Computed values

When the gas-phase addition Mo((CH3)3CN)2(N(CH3)2)2 + NH3 → Mo((CH3)3CNH)((CH3)3CN)(N(CH3)2)2(NH2) is calculated with transition-state theory with Eckart tunneling on ωB97M-V//ωB97X-D3(BJ) (remark: not checked against measurements; may be far slower at low pressure), the log10 k at 100 °C (high-pressure limit, k in cm³ molecule⁻¹ s⁻¹) is -29.4, the log10 k at 200 °C (high-pressure limit, k in cm³ molecule⁻¹ s⁻¹) is -26.5, the log10 k at 300 °C (high-pressure limit, k in cm³ molecule⁻¹ s⁻¹) is -24.4 and the log10 k at 400 °C (high-pressure limit, k in cm³ molecule⁻¹ s⁻¹) is -22.9.

We ran CCSD(T)//ωB97X-D3(BJ) on gaseous CrI3 (name: chromium triiodide) (remark: not checked against measurements; probably a little low, as the bonds to iodine come out too short) and found that its VEA is 3.48 eV and its anion vertical electron detachment energy (VEDE) is 4.23 eV.

When the gas-phase dissociation SiCl(NMe2) → Si(NMe2) + Cl is calculated with B2GP-PLYP-D3(BJ)//ωB97X-D3(BJ) (remark: not checked against measurements), the ΔE_diss(0 K) is 4.45 eV.

When the gas-phase reaction Cu(OiPr) → CuH + Me2CO is calculated with r2SCAN-D4//PBE0-D3(BJ) (remark: not checked against measurements), the 298 K reaction enthalpy is 46.1 kJ/mol.

We ran HSE06 on r2SCAN geometries on a Ga atom (with a share of the trapped electrons; neighbours O at 1.89, 1.89 and 1.92 Å; nearest metal Ga at 2.44 Å; 2.37 Å from the defect) at interstitial H (charge -1; as a hydroxyl; nearest metals Ga at 2.4 Å, Ga at 2.5 Å, Ga at 2.5 Å, Ga at 2.6 Å and Ga at 2.7 Å) in amorphous Ga2O3 (remark: such values missed their lab check; a learned potential made the glass; metals trap two of the electrons, and in HSE06 such forms are almost never as stable as charge +1; includes a lasting rearrangement of the glass) and found that its C_Q(⁷¹Ga) is -33.4 MHz and its EFG asymmetry parameter η is 0.30.

We ran r2SCAN+rVV10 on the reaction O-H* + Si2Cl6 → O-Si(SiCl3)Cl2* + HCl (first ligand exchange; SiCl3 = trichlorosilyl) on OH-terminated amorphous InGaZnO4 (6.9 OH/nm²) (periodic surface cell, 1.16 nm²) (remark: one patch of a glass that a learned potential made) and found that its transition-state Bader charge of the reacting O atom is -1.47 e, its transition-state Bader charge of the reacting H atom is 0.62 e, its transition-state Bader charge of the reacting Si atom is 2.23 e and its transition-state Bader charge of the reacting Cl atom is -0.69 e.

We ran DFT (r2SCAN) on C11b-WSi2 (112)[1-10] STGB with interstitial N (area per solute atom of 0.82 nm²) (remark: not checked against measurements) and found that its free-surface minus interface segregation energy per solute atom (Rice-Wang, negative = embrittling), with the solute at its as-cleaved surface site is -2.05 eV, its change in ideal work of separation per area, solute remaining where cleavage leaves it is -0.40 J m⁻² and its free surface segregation energy of an interstitial solute relative to bulk WSi2, solute left in place on cleaving (< 0 when bound) is -3.59 eV.

We ran r2SCAN+rVV10 on the etch step *HfCl + HCl(g) → *HfCl-Cl + H (on 1 O) (HCl splitting its H-Cl bond; once the site has reacted with 1 HCl) on bare monoclinic HfO2(001) (1.06 nm² cell) (remark: the surface is metastable, as it has a lower form) and found that its r(Hf-Cl) at the TS, bond formed is 3.12 Å, its r(Cl-H) at the TS, bond broken is 1.42 Å and its lower limit of the imaginary vibrational frequency at the transition state is 226 cm-1.

We ran r2SCAN+rVV10 on the etch step (*O)2Si(OH)2 + HCl(g) → (*O)SiCl(OH)2 + *OH (HCl breaking the Si-O back bond) on amorphous SiO2 surface with 4.1 OH nm⁻² (starting geometry around one Si atom: Si-O bonds of 1.60, 1.63, 1.64 and 1.64 Å, in a cell of 1.45 nm²) (remark: this method missed its lab check on barriers; one patch of a glass that a learned potential made; one site of one small amorphous model; the surface is metastable, as it has a lower form) and found that its activation energy E_a, referenced to the adsorbed state is 1.43 eV, its E_TS relative to the separated reactants is 1.09 eV, its transition-state energy relative to the final state, E_TS − E_FS is 1.06 eV and its overall energy barrier (largest energy rise from any state to any later state) is 1.43 eV.

We ran PBE0-D4//rev-vdW-DF2 on solid-phase GeBr4 (molecular crystal, space group Pa-3, 8 formula units per primitive cell) (remark: the same calculation in rev-vdW-DF2 missed its lab check on differences between like compounds; melting and decomposition are ignored) and found that its decimal logarithm of the saturated vapour pressure in Pa at -50 °C is -2.3, its decimal logarithm of the saturated vapour pressure in Pa at 0 °C is 0.6, its decimal logarithm of the saturated vapour pressure in Pa at 25 °C is 1.7, its decimal logarithm of the saturated vapour pressure in Pa at 50 °C is 2.6 and its T_sub at a vapor pressure of 1 Torr is 310 K.

We ran r2SCAN-D4//PBE0-D3(BJ) on the gas-phase reaction Sb(OMe)3 + NH3 → Sb(NH2)(OMe)2 + MeOH (remark: not checked against measurements; the barrier from the reactants' complex may be much higher) and found that its Δ‡H (one step, 298 K, from separated reactants) is 35.8 kJ/mol.

We ran r2SCAN+rVV10 on a free-standing (101) film of 8 cation layers cut from tetragonal (P42/nmc) Hf0.5Zr0.5O2 (indexed on a 3.6 × 3.6 × 5.2 Å cell, Hf and Zr in alternate planes, with 4 H2O taken up on each face per 45 Å² cell) (remark: not checked against measurements) and found that its mean surface M–(μ_3-OH) distance is 2.35 Å, its mean Bader charge q_B of surface OH species shared by 3 metal centres is -0.71 e, its mean d(M–H2O) for surface H2O bonded to 1 cation is 2.42 Å and its mean net Bader charge of H2O attached to 1 cation at the surface is -0.02 e.